First-principles data

Task: estimate the PBEsol+DMFT result for Mn2CSb (P63/mmc).
Answer: largest lasting moment of a d shell in the paramagnet 1.821 μB, largest instantaneous moment of a d shell 2.594 μB and mass enhancement of the quasiparticles 3.605